Within DFT-r2SCAN, Pd4BBi (C2/c) is found to have a D(EF) of 0.30 per eV per atom. Within DFT-r2SCAN, SrAg2SnSi (I4mm) is found to have an interband part of Im ε(ω) at a photon energy of 0.5 eV of 27, an interband part of Im ε(ω) at a photon energy of 0.75 eV of 20, an interband part of Im ε(ω) at a photon energy of 1 eV of 14, an interband part of Im ε(ω) at a photon energy of 1.25 eV of 11, an interband part of Im ε(ω) at a photon energy of 1.5 eV of 8.8 and an interband part of Im ε(ω) at a photon energy of 2 eV of 8.9. RbCuAm2S4 (Cmcm) was studied in DFT-r2SCAN, where its total magnetic moment per atom equals 1.50 μ_B/atom. C11H11N3 (C2) was studied in r2SCAN+rVV10 shifted to the HSE06 gap, where its RI (589 nm, ⊥ bc plane) equals 1.70, its n (E ∥ b, λ = 589 nm) equals 2.02 and its n (E ∥ c, λ = 589 nm) equals 2.70.